First-principles data

[HSE06 ΔSCF on r²SCAN geometries] zinc-blende CdTe, Pb_Cd, charge 0, atom: Te with 3 Cd at 2.83 Å and 1 Pb at 3.10 Å, 3.1 Å from the defect (remark: such values missed their lab check, which had only other elements): core-level Te 3d binding-energy shift (relative to the perfect crystal) = -0.25 eV